First-principles data

| crystal | symmetry | theory | calculated band gap [eV] |
|---|---|---|---|
| rubidium tungstate | Fd-3m | DD-r2SCANH with spin-orbit coupling | 8.30 |